rev-vdW-DF2 run on amorphous SiO2 with 4.1 OH per nm², band of the rock of CH3 bonded to N (mixed with the antisymmetric N-C stretch of CH3 bonded to N; the 2nd highest in wavenumber of 4 such; 2 modes per cell) at the reacting site before the step O-H* + O-SiMe2(NMe2)* → (O)2SiMe2* + HNMe2 (earlier: SiMe2(NMe2)2 binds at O-H and loses NMe2 as HNMe2), 1.5 nm² cell (remark: such values missed their lab check in r2SCAN+rVV10; one small patch, and a learned potential made the glass) finished: intensity-weighted average harmonic wavenumber = 1142 cm-1